perovskite SrTiO3 with 2 Na for Sr and 1 O vacancy in 8 formula units (lowest arrangement found, stress-free, space group P1) was studied in r2SCAN+rVV10 (remark: not checked against measurements; its symmetry isn't settled), where its average Sr bond length equals 2.704 Å, its d_min of Sr bonds equals 2.565 Å, its effective CN of Sr atoms equals 10.9, its maximum displacement of strontium atoms from their ideal sites equals 0.13 Å, its average Na bond length equals 2.728 Å and its d_min of Na bonds equals 2.543 Å. A C atom (in C12H33N4Zr; bonded to 2 H, N and C; C-N 1.45 Å, C-C 1.52 Å; one of 3 alike) of reacted Zr(NEtMe)4 (turned into C12H33N4Zr (with H from the slab, on O)) on β-Si3N4(0001) surface with 6.0 OH and 6.0 NH groups per nm² (surface coverage 0.67 nm⁻²) was studied in HSE06 ΔSCF on r2SCAN+rVV10 geometries (remark: not checked against measurements; the surface is metastable, as it has a lower form; other products may be lower), where its C 1s XPS binding-energy shift from gaseous TEMAZ C bonded to 2 H, N and C equals -0.19 eV.